DFT results

MnO2 [I4/m]; the RPA on the spins' coupling (on r²SCAN+U's orbitals); lead of parallel spins by the RPA -46 meV per magnetic atom; coupling across one anion by the RPA -11.5 meV